Simulation summary

compound; symmetry; functional; result
C6H8F5NS; P-1; r2SCAN+rVV10; "quadrupole coupling size (S) 24.7 MHz; highest NQR line (S) 12.4 MHz"
GaTi2V2S8; Imm2; r2SCAN; "quadrupole coupling size (Ti) 11.6 MHz; highest NQR line (Ti) 2.46 MHz; field gradient Vzz (V) -2.59 ×10²¹ V/m²; field gradient's asymmetry (V) 0.73; quadrupole coupling size (V) 3.25 MHz; highest NQR line (V) 0.658 MHz"